Computed values

Crystal & Space group & Method & Electron effective mass [m_e] \\
\hline
rhombohedral OsBaF$_{6}$ & R$\bar{3}$ & DFT-r2SCAN & 38.00 \\
monoclinic Li$_{6}$Rb$_{5}$B$_{11}$O$_{22}$ & C2 & DFT-r2SCAN & 0.65 \\
MgNiO2 & P4/mmm & r2SCAN+U & 1.30 \\
trigonal NiTlCsBr$_{6}$ & P312 & r2SCAN+U+rVV10 & 1.30 \\
cubic RuRbFr$_{2}$F$_{6}$ & Fm$\bar{3}$m & DFT-r2SCAN & 15.00 \\
monoclinic CuLi$_{2}$Br$_{4}$ & C2/m & DFT-r2SCAN & 11.00 \\
Tl(NH$_3$)$_2$Cl & C2/c, monoclinic & r2SCAN+rVV10 & 1.70 \\
rhombohedral Al$_{2}$CaSb$_{2}$O$_{7}$ & R32 & DFT-r2SCAN & 0.88 \\